Within PBEsol, Fe4IrNiSi2 in P-4m2 is found to have a formation energy of -0.36 eV per atom.
NiPtRu₄Ta₂ in P4/mmm, #123 was studied in HSE06 (remark: doubtful: it includes the strain energy of another functional's geometry), where its formation energy equals -0.47 eV per atom.
Within rVV10, 1T-NbS₂ in P3̄m1, #164 is found to have a formation energy of -1.15 eV per atom. Measurements on NbS2 (phase not stated) find a formation enthalpy of -356 kJ/mol (298.15 K).
GaS₈Sn₄ in F4̄3m, #216 was studied in PET-OMat-S (machine-learned potential), where its formation energy equals -0.36 eV per atom.
BaCa₂Ge₄SrZn₄ in C2/m, #12 was studied in BEEF-vdW (remark: doubtful: it includes the strain energy of another functional's geometry), where its formation energy equals -0.51 eV per atom.
Nb15Ga in Pm-3m was studied in OFR2 (remark: doubtful: it includes the strain energy of another functional's geometry), where its formation energy equals -0.04 eV per atom.
HfTe₄Ti in C2/m, #12 was studied in rev-vdW-DF2, where its formation energy equals -0.76 eV per atom.
CoHfScZn in P4mm, #99 (ferromagnetic configuration) was studied in PBEsol, where its formation energy equals -0.35 eV per atom.
Within HSE06, CoNiTi₂ in I4/mmm, #139 (remark: doubtful: it includes the strain energy of another functional's geometry) is found to have a formation energy of 0.01 eV per atom.
Within PET-OMat-S (machine-learned potential), Ge₄S₃Se₄Sn₃ in R3m, #160 is found to have a formation energy of -0.30 eV per atom.
Al₅Co₂Ni₂Ru in R3m, #160 was studied in r2SCAN (remark: doubtful: it includes the strain energy of another functional's geometry), where its formation energy equals -0.67 eV per atom.
Within vdW-DF, Mo₃S₂Se₂ in C2/m, #12 (remark: doubtful: it includes the strain energy of another functional's geometry) is found to have a formation energy of -0.49 eV per atom.